mBJ gives LiBiO3 (space group R-3c) (remark: doubtful) a hole mass (harmonic mean over directions) of 2.093 m_e.

AM05+U gives CoNi2SO6 (space group R3) (remark: doubtful) a hole mass (harmonic mean over directions) of 3.457 m_e.

PBEsol predicts that GaAlInN3 (space group P3m1) has a hole mass (harmonic mean over directions) of 0.708 m_e, a shear modulus (Hill average) of 132.7 GPa, a Young's modulus (Hill average) of 331.3 GPa, an elastic constant C11 of 423.6 GPa and an elastic constant C12 of 137.7 GPa.

optB88-vdW predicts that GaAl7As4Sb4 (space group Cm) (+1.5% biaxial strain parallel to (100)) has a hole mass (harmonic mean over directions) of 0.182 m_e.

r2SCAN+D3(BJ)-ATM predicts that TaIrO4 (space group P21/c) (remark: doubtful) has a hole mass (harmonic mean over directions) of 1.180 m_e.

PW91 predicts that Li2TaNbO6 (space group C2) (+2% uniaxial strain along [001]) (remark: doubtful) has a hole mass (harmonic mean over directions) of 1.540 m_e.

PBEsol gives Al4N3F3 (space group C2) (-1% biaxial strain parallel to (001)) a hole mass (harmonic mean over directions) of 1.851 m_e.

optB88-vdW predicts that a nanosheet of InAl2GaSe6 (+3.6% in-plane biaxial strain) has a hole mass (harmonic mean over directions) of 0.632 m_e.